Calculated properties

Task: estimate the HSE06 result for interstitial F in β-Ga2O3 [C2/m].
Answer: nearest-neighbour F–Ga distance, charge state -1 1.92 Å